First-principles data

According to DFT-r2SCAN, CaFe$_{4}$Si$_{6}$ (I-42m) has a mean spins with what they induce (Fe) of 0.61 μB.
At the r2SCAN+U level, TlZnVF$_{6}$ (Imma) shows a mean spins with what they induce (V) of 2 μB.